Simulation summary

When the reaction Ru(dmbd)(CO)3 → Ru(dmbd)(CO)2* + CO* (Ru(dmbd)(CO)3 = tricarbonyl(2,3-dimethylbutadiene)ruthenium) on bare TiN(100) slab (1.16 nm² cell, gas at 10 Pa) is calculated with transition-state theory on r2SCAN+rVV10 (remark: this method missed its lab check on sticking probabilities; the product can fall back, so it assumes a further step that takes 1 s; with estimated vibrations), the log₁₀ of the net reaction rate per surface site (s⁻¹) at 150 °C, side reactions ignored is -3.3, the log₁₀ of the net reaction rate per surface site (s⁻¹) at 250 °C, side reactions ignored is -2.7, the log₁₀ of the net reaction rate per surface site (s⁻¹) at 350 °C, side reactions ignored is -4.4 and the log₁₀ of the net reaction rate per surface site (s⁻¹) at 450 °C, side reactions ignored is -6.0.